At the HSE06 hybrid DFT level, the (11-20) surface of Ga4CoRh2La [R-3m] (thickness t = 6.2 Å) shows a calculated band gap of 0.00 eV.

At the HSE06+D3(BJ) level, a two-dimensional structure of SnAsSe3 [P6_3mc] (3L) shows a work function Φ of 5.17 eV.

At the MVS level, AlGa2N2P [P6_3mc] shows an electronic DOS in a window of about ±0.4 eV centered on the Fermi energy of 0.032 states/eV per atom.

At the HSE06 hybrid DFT level, the (10-11) surface of ULi6O6 [R-3m] (thickness t = 5.2 Å) shows an ionization potential (IP) of 5.67 eV.

At the r2SCAN+D3(BJ) level, TaZrHfSe6 [R3] shows a formation energy from the elements of -1.32 eV/atom.

At the DFT (PBEsol) level, a neutral Mo vacancy in a sheet of CoTeMoO6 (36-atom cell) (remark: not the ground state; doubtful) shows an electron affinity of 5.32 eV.

According to HSE06 hybrid DFT, a Ru atom occupying a Si lattice site (RuSi) in Si2N2O [Cmc2_1] (doped with 12.5% ruthenium) has a calculated max. energy gap near EF of 2.753 eV and a calculated HOMO-LUMO energy gap ΔEHL of 2.753 eV.

According to DFT (PBEsol), NiCu3Ti12 [I4/mmm] has an isotropic aggregate VP of 6.017 km s⁻¹, a transverse sound velocity vt of the polycrystalline aggregate of 3.094 km s⁻¹ and a Debye temperature from elastic constants of 417.3 K.

According to r2SCAN+rVV10, the (010) surface of CuZn3Ga [Cmcm] (11.5 Å film) (remark: doubtful) has an electronic DOS in a window of about ±0.2 eV centered on the Fermi energy of 0.308 states/eV per atom.

At the HSE06 hybrid DFT level, NiIr3 [P4/mmm] shows a calculated band gap of 0.00 eV.

According to DFT (PBEsol), the (10-10) surface of Al3Co2RhHf3 [P-62m] (thickness t = 11.9 Å) has a γ_surf of 2.37 J/m2.

According to MACE-MPA-0 (machine-learned potential), Au4Ag4Hf [Cm] has a transverse sound velocity vt of the polycrystalline aggregate of 1.358 km s⁻¹ and a Debye temperature from elastic constants of 173.5 K.

According to r2SCAN+SOC, the (11-20) surface of CuLuSi [P6_3/mmc] (thickness t = 4.1 Å) has an electron affinity of 3.77 eV.

At the CAM-B3LYP level, SrB2PbS6 [P-1] shows a calculated band gap of 3.79 eV.

At the HSE06 hybrid DFT level, Al5CoSc3 [Amm2] shows an electronic DOS in a window of about ±0.4 eV centered on the Fermi energy of 0.361 states/eV per atom.

At the DFT (PBEsol) level, the (10-11) surface of BaSi2 [P6/mmm] (thickness t = 17.3 Å) (remark: doubtful: the reference from which the result counts may be unsound) shows a γ_surf of 0.47 J/m2.

According to HSE06 hybrid DFT, the (100) surface of Cu5Pd7 [C2/m] (thickness t = 10.8 Å) has an electronic DOS in a window of about ±0.2 eV centered on the Fermi energy of 0.433 states/eV per atom.

According to r2SCAN+D3(BJ), a Zn atom occupying an Ag lattice site (ZnAg) (3-fold site) in Ag4TeO4S [P2_13] (on 1 of 16 sublattice sites) has a substitutional energy of -0.38 eV.

At the r2SCAN+D3(BJ) level, a Ba atom occupying a La lattice site (BaLa) in TaLaSr2O6 [P2_1/c] (on 1 of 4 sublattice sites) shows a substitutional energy of 4.70 eV.

According to MACE-MPA-0 (machine-learned potential), Sc4Co2Cu [R-3m] has a bulk modulus K of 82 GPa.

At the r2SCAN meta-GGA level, a neutral Mo vacancy (next to 6 C) in NbMo3C2N2 [P-6m2] (32-atom cell) shows an average outward displacement of the defect's nearest neighbors of 0.085 Å and a largest atomic shift in the host crystal of 0.266 Å.

According to PBEsol+SOC, CoAuIn [P3m1] has an electronic DOS in a window of about ±0.2 eV centered on the Fermi energy of 0.781 states/eV per atom, a largest on-site spin moment of 1.036 μ_B and a largest absolute orbital contribution to an atom's magnetic moment of 0.085 μ_B.

According to BEEF-vdW, a Li atom occupying a Si lattice site (LiSi) in Ta2Si [I4/mcm] (on 1 of 8 sublattice sites) has an electronic DOS in a window of about ±0.4 eV centered on the Fermi energy of 0.607 states/eV per atom.

According to MACE-MPA-0 (machine-learned potential), a neutral vacant Li site (Va_{Li}) (next to 4 Li, 4 N and 2 V) in α-VLi7N4 (48 atoms per supercell, pure elements as reference) has a formation enthalpy of 0.71 eV.

At the rev-vdW-DF2 level, Mo3TeSSe4 [Cm] shows a volume of 21.0 Å³ per atom.

At the DFT (PBEsol) level, a (001) thin film of InRuO4 (~8 Å thick, indexed on the ordered crystal's axes) (remark: not the ground state) shows a total magnetic moment per atom of 0.06 μ_B/atom.

At the HSE06 hybrid DFT level, a W atom occupying a Mg lattice site (WMg) in MgCN2 [R-3m] (on 1 of 13 sublattice sites) shows a calculated max. energy gap near EF of 2.182 eV, a calculated HOMO-LUMO energy gap ΔEHL of 0.829 eV, a total spin magnetic moment of the cell of 2 μ_B and a largest on-site spin moment of 1.575 μ_B.

According to r2SCAN meta-GGA, AlZr6Te2 [P31m] has an electronic DOS in a window of about ±0.4 eV centered on the Fermi energy of 0.729 states/eV per atom.

According to vdW-DF-cx, the (100) surface of ordered YSc1.5Ga0.5N3 [C2/m] (thickness t = 13.7 Å) has an ionization potential (IP) of 2.79 eV.

At the PET-OMAD-S (machine-learned potential) level, SnC [C2/m] shows a formation energy from the elements of 0.71 eV/atom.

At the r2SCAN-L level, a neutral vacant Si site (VSi) (5-fold site) in NiMgSi3 [I4mm] (25 atoms per supercell, pure elements as reference) (remark: doubtful: it includes the strain energy of another functional's geometry) shows a formation enthalpy of 1.02 eV.

At the vdW-DF2 level, a Sn atom occupying a Mg lattice site (SnMg) in Cu2ScMg [Fm-3m] (on 1 of 8 sublattice sites) shows an electronic DOS in a window of about ±0.4 eV centered on the Fermi energy of 0.597 states/eV per atom.